Calculated properties

Task: estimate the GGA-PBEsol result for Be substituting for Ni in Ni2SiO4 (Fd-3m) (25% Be).
Answer: total spin magnetic moment of the cell 6 μB and highest spin magnetic moment among all atomic sites 1.567 μB

Task: estimate the GGA-PBEsol result for W on the Ru site (W_Ru) in barium lanthanum ruthenium oxide (Ba2LaRuO6) (R-3) (1-in-4 replacement) (remark: not the ground state).
Answer: total spin magnetic moment of the cell 8 μB and highest spin magnetic moment among all atomic sites 1.513 μB

Q: What does MS1 give for Au substituting for Ta in Ta2VO6 (P42/mnm) (1 in 8) (remark: not the ground state)?
A: The total spin magnetic moment of the cell is 8 μB and the highest spin magnetic moment among all atomic sites is 1.871 μB.

Task: estimate the r²SCAN result for vanadium on the Ge site in Ni2GeO4 (Fd-3m) (1-in-4 replacement) (remark: doubtful).
Answer: total spin magnetic moment of the cell 17 μB

Q: What does GGA-PBEsol give for Ge on the Al site (Ge_Al) in strontium bismuth aluminum oxide (SrBi2Al2O7) (R32) (1-in-8 replacement) (remark: doubtful)?
A: The total spin magnetic moment of the cell is 0.500 μB and the highest spin magnetic moment among all atomic sites is 0.011 μB.

Q: What does r2SCAN+rVV10 give for Cu on the Pb site (Cu_Pb) in Pb2BaC2O6F2 (R-3m) (1-in-8 replacement)?
A: The total spin magnetic moment of the cell is 1 μB and the highest spin magnetic moment among all atomic sites is 0.664 μB.

Task: estimate the r2SCAN+D3(BJ)-ATM result for a neutral Li interstitial in Ba2MgF6 (P-3m1) (27-atom cell) (remark: doubtful).
Answer: total spin magnetic moment of the cell 0.001 μB and highest spin magnetic moment among all atomic sites 0.000 μB

Q: What does GGA-PBEsol give for a neutral missing As atom (v_As) (site 3 of 5) in ordered GaP0.375As0.625 (R3m) (48-atom supercell) (remark: doubtful)?
A: The total spin magnetic moment of the cell is 0.375 μB and the highest spin magnetic moment among all atomic sites is 0.032 μB.

Task: estimate the TM result for Cs on the K site (Cs_K) in K2H2FeOF5 (C2/c) (1-in-8 replacement).
Answer: total spin magnetic moment of the cell 20 μB and highest spin magnetic moment among all atomic sites 4.173 μB

Q: What does GGA-PBEsol give for a neutral As vacancy (site 3 of 5) in InGa4As5 (Cm) (30-atom cell) (remark: doubtful)?
A: The total spin magnetic moment of the cell is 0.333 μB and the highest spin magnetic moment among all atomic sites is 0.033 μB.

Q: What does r2SCAN+rVV10 give for a neutral missing N atom (v_N) (next to 6 Ti) in chromium titanium niobium nitride (CrTi2NbN4) (R3m) (32-atom supercell) (remark: doubtful)?
A: The total spin magnetic moment of the cell is 9.942 μB.

Task: estimate the OFR2 result for Pb on the Fe site (Pb_Fe) in potassium iron oxide (KFeO2) (I-42d) (1-in-8 replacement).
Answer: total spin magnetic moment of the cell 4 μB and highest spin magnetic moment among all atomic sites 3.553 μB

Task: estimate the r²SCAN result for a neutral missing Y atom (v_Y) in francium yttrium fluoride (FrY2F7) (Cmmm) (30-atom supercell).
Answer: total spin magnetic moment of the cell 3 μB and highest spin magnetic moment among all atomic sites 0.495 μB

Q: What does GGA-PBEsol give for Bi substituting for Te in Cd2SeTe (I-42d) (1 in 8) (remark: doubtful)?
A: The total spin magnetic moment of the cell is 0.335 μB and the highest spin magnetic moment among all atomic sites is 0.089 μB.

Task: estimate the GGA-PBEsol result for N substituting for O (site 2 of 3) in Pb3Hf2SnO9 (P3m1) (1 in 18).
Answer: total spin magnetic moment of the cell 1 μB and highest spin magnetic moment among all atomic sites 0.593 μB

Task: estimate the LDA+U result for a neutral O vacancy (2-fold site) in PbVO3Cl (Pnma) (48-atom cell).
Answer: total spin magnetic moment of the cell 2 μB and highest spin magnetic moment among all atomic sites 0.514 μB